Simulation summary

With r2SCAN meta-GGA, we obtain for CaAl2Si2 [P-3m1] a spin polarization P of the electric current (P < 0 for minority spin) of 0.00 %, a smallest principal plasma frequency of 0.90 eV, a maximum directional plasma frequency ωp,max of 1.52 eV, a resistivity scaling figure of merit ρ0 × λ of 115.8 10⁻¹⁶ Ω m², a ρλ along the best axis of 94.3 10⁻¹⁶ Ω m² and a highest ρλ among the transport axes of 212.3 10⁻¹⁶ Ω m².
With r2SCAN meta-GGA, we obtain for the (100) facet of O₄S₂Sc₄Se [Amm2, No. 38] an E_surf of 0.9 J m-2.
With r2SCAN meta-GGA, we obtain for the (001) facet of Au₂Mg₃Tm [Pmc2₁, No. 26] an E_surf of 1.0 J m-2.
Calculations on CsScTe₂ [R3̄m, No. 166] with Boltzmann equation in r2SCAN yield an off-diagonal share of the lattice thermal conductivity at 300 K from r2SCAN Boltzmann transport of 3.50 %, a κL anisotropy (max/min) at 300 K from the r²SCAN phonon BTE of 1.29, a r2SCAN BTE phonon thermal conductivity κph in the direction of poorest heat conduction at 300 K of 1.63 W/m·K, a mean ratio of phonon line width to phonon frequency at 300 K (DFT-BTE, r2SCAN) of 2.37 % and a mean phonon thermal conductivity at 300 K calculated with the r2SCAN functional of 1.95 W/m·K.
With r2SCAN's bands and phonons, by Fröhlich's formula, we obtain for α-MgO₄S a Fröhlich parameter max(αe, αh) with r²SCAN phonons of 4.8.
Calculations on the (211) facet of B₂Mo₂Ta [P4/mbm, No. 127] with r2SCAN meta-GGA yield an E_surf of 2.8 J m-2.
Calculations on ZrAl3-type Pd3In [I4/mmm] with r2SCAN meta-GGA yield a ΔHf of -0.5 eV atom⁻¹.
Calculations on CrTa₇ [R3̄m, No. 166] with r2SCAN meta-GGA yield a ΔHf of 0.1 eV atom⁻¹.
With r2SCAN meta-GGA, we obtain for Ca₇N₂Sb₃ [I4/mmm, No. 139] a min ω_opt(Γ) of 57 cm^-1 and a maximum zone-center phonon frequency without the nonanalytic correction of 368 cm^-1.
With r2SCAN meta-GGA, we obtain for KO₆Te₂Y [Pnma, No. 62] a largest eigenvalue of κ_lat (r2SCAN, phonon BTE, T = 300 K) of 1.34 W/m·K.
With r2SCAN0, we obtain for GaO₃Sc [C2/m, No. 12] a ΔHf of -3.1 eV atom⁻¹.
Calculations on Mg4ZnSe5 [R3m] with HSEsol yield a computed bandgap energy of 3.0 eV.
With r2SCAN+rVV10, we obtain for HgPb2Bi2 [I4/mmm] a magnetic moment of 0.0 Bohr magnetons per atom.
Calculations on NZr₆ [R3̄, No. 148] with r2SCAN meta-GGA yield a density of 6.46 g/cm3, an E_compound − E_competing phases of 4 meV per atom, an atomization energy per atom of 6.15 eV atom⁻¹ and a total DOS at the Fermi energy of 0.74 per eV per atom.
Calculations on Lu3AlO6 [Cmc21] with r2SCAN+rVV10 yield a computed bandgap energy of 4.6 eV.
Calculations on Mg3WO6 [R-3] with r2SCAN+U yield an εs of 19.
Calculations on C₄Ti₃W [R3̄m, No. 166] with r2SCAN meta-GGA yield an inverse absorption coefficient α⁻¹ at 30.4 nm from time-dependent density functional theory of 14.4 nm, an inverse absorption coefficient α⁻¹ at 58.4 nm from time-dependent density functional theory of 5.6 nm, a reflectivity at 30.4 nm (TDDFT) of 0.73 % and a reflectivity at 58.4 nm (TDDFT) of 30.5 %.
With r2SCAN+U, we obtain for Fe₃NbO₁₄Si₂Sr₃ [P321, No. 150] a density of 4.33 g/cm3 and an E_compound − E_competing phases of 13 meV per atom.
With r2SCAN meta-GGA, we obtain for Ca₁₁Fe₂N₁₀ [Cm, No. 8] a compression modulus of 59 GPa.
With r2SCAN+rVV10, we obtain for GeIn₂S [I4̄2d, No. 122] a lowest optical phonon frequency of 50 cm^-1 and an ω_max(Γ) with LO–TO splitting of 273 cm^-1.
With r2SCAN meta-GGA, we obtain for La5AlTe4 [I4/m] a mean atomic volume of 34 Å3/atom.
With r2SCAN meta-GGA, we obtain for Mn5Si3-type Si₃Zr₅ [P6₃/mcm, No. 193] a ΔHf of -0.9 eV atom⁻¹. When it is measured, the formation enthalpy is -613 kJ/mol.
Calculations on Mg2HgZnTe4 [I-42m] with r2SCAN+rVV10 yield a shear modulus of 15 GPa and a Young's modulus of elasticity of 41 GPa.
With r2SCAN meta-GGA, we obtain for the (001) facet of MoTa₂ [I4/mmm, No. 139] an E_surf of 2.9 J m-2.